{"compound": "SICl", "space_group": "P1", "system": "constrained to the SeICl lattice", "method": "DFT (LDA)", "remark": "doubtful: it relaxed to a cell whose proportions differ from the given one's by over 8%", "theoretical band gap [eV]": 1.1}
{"compound": "Mo₂SiGe₃", "space_group": "Amm2", "method": "HISS+SOC", "density of states within about 0.2 eV of the Fermi level [states/eV per atom]": 0.048}
{"compound": "Ag₂SiS₃", "space_group": "Imm2", "method": "PET-MAD-S 1.6 (machine-learned potential)", "volume [Å³/atom]": 21}
{"compound": "RhPt", "space_group": "R-3m", "method": "rVV10", "theoretical band gap [eV]": 0.0}